Simulation summary

formula  space group  system  functional  result
As₂PS₆  P3̄1m  -  vdW-DF3-opt1  density of states within about 0.4 eV of the Fermi level 0.302 states/eV per atom
Mn₃NRh  P4̄m2  Co substituting for Rh (Co_{Rh}), substituted fraction x = 1/8  r²SCAN  lattice constant a 3.942 Å; lattice constant c 3.884 Å; mean distance from the doped site to its 12 nearest neighbours 2.776 Å; change in volume per atom -0.212 %